First-principles data

gaseous PO2Cl, name: chlorodioxophosphorus by ωB97M-V//ωB97X-D3(BJ) → cation relaxation energy (E_relaxed − E_neutral geometry) -0.34 eV, negative-ion energy change on relaxing from the neutral's geometry -1.50 eV
gaseous InMe2(PH3), name: dimethyl(phosphine)indium by ωB97M-V//ωB97X-D3(BJ) → cation relaxation energy (E_relaxed − E_neutral geometry) -0.96 eV, negative of the anion's reorganization energy from the neutral geometry (anion fragments into a loose complex) -0.53 eV
gaseous SnF2Br, name: bromodifluorotin by ωB97M-V//ωB97X-D3(BJ) → cation relaxation energy (E_relaxed − E_neutral geometry) -0.99 eV, negative-ion energy change on relaxing from the neutral's geometry -0.67 eV
gaseous SiF3O, name: trifluorosiloxy radical by ωB97M-V//ωB97X-D3(BJ) → cation relaxation energy (E_relaxed − E_neutral geometry) -1.01 eV, negative-ion energy change on relaxing from the neutral's geometry -0.78 eV